Q: What does r2SCAN+rVV10 shifted to the HSE06 gap give for K5RbO2Cl2 [Amm2, no. 38]?
A: The long-wavelength index of refraction is 1.61, the electronic contribution to the dielectric constant is 2.59, the index of refraction n for 589 nm light is 1.67, the zero-frequency electronic birefringence Δn(0) is 0.018, the birefringence Δn at 589 nm is 0.030 and the photon energy hν at the 1 per micron onset of direct absorption is 2.42 eV.

Task: estimate the r2SCAN+rVV10 shifted to the HSE06 gap result for RbHS3 [P2_1, no. 4].
Answer: long-wavelength index of refraction 2.01, electronic contribution to the dielectric constant 4.03, index of refraction n for 589 nm light 2.10, zero-frequency electronic birefringence Δn(0) 0.261, birefringence Δn at 589 nm 0.325 and reciprocal dispersive power 13

Q: What does r2SCAN shifted to the HSE06 gap+SOC give for Y2LaK3Te6 [C2/m, no. 12]?
A: The long-wavelength index of refraction is 2.46, the electronic contribution to the dielectric constant is 6.04, the index of refraction n for 589 nm light is 2.76, the zero-frequency electronic birefringence Δn(0) is 0.163, the birefringence Δn at 589 nm is 0.298 and the photon energy hν at the 1 per micron onset of direct absorption is 2.61 eV.

Q: What does r2SCAN+rVV10 shifted to the HSE06 gap give for N2SeS2O2 [C2/c, no. 15]?
A: The long-wavelength index of refraction is 2.20, the electronic contribution to the dielectric constant is 4.83, the index of refraction n for 589 nm light is 2.58, the zero-frequency electronic birefringence Δn(0) is 1.081, the birefringence Δn at 589 nm is 1.765 and the photon energy hν at the 1 per micron onset of direct absorption is 2.35 eV.

Task: estimate the r2SCAN shifted to the HSE06 gap result for NbErO4 [C2/c, no. 15].
Answer: long-wavelength index of refraction 2.10, electronic contribution to the dielectric constant 4.43, index of refraction n for 589 nm light 2.15, zero-frequency electronic birefringence Δn(0) 0.114, birefringence Δn at 589 nm 0.124 and reciprocal dispersive power 37

Task: estimate the r2SCAN+rVV10 shifted to the HSE06 gap result for CoK2Se2 [Ibam, no. 72].
Answer: long-wavelength index of refraction 1.98, electronic contribution to the dielectric constant 3.92, index of refraction n for 589 nm light 2.06, zero-frequency electronic birefringence Δn(0) 0.155, birefringence Δn at 589 nm 0.201 and reciprocal dispersive power 15

Q: What does r2SCAN shifted to the HSE06 gap give for ZnSnP4O12 [C2/c]?
A: The long-wavelength index of refraction is 1.72, the electronic contribution to the dielectric constant is 2.94, the index of refraction n for 589 nm light is 1.74, the zero-frequency electronic birefringence Δn(0) is 0.049, the birefringence Δn at 589 nm is 0.053 and the reciprocal dispersive power is 41.

Task: estimate the r2SCAN shifted to the HSE06 gap result for Au2Rb3I [I4/mmm, no. 139].
Answer: long-wavelength index of refraction 1.94, electronic contribution to the dielectric constant 3.76, index of refraction n for 589 nm light 2.07, zero-frequency electronic birefringence Δn(0) 0.009, birefringence Δn at 589 nm 0.025 and reciprocal dispersive power 8.2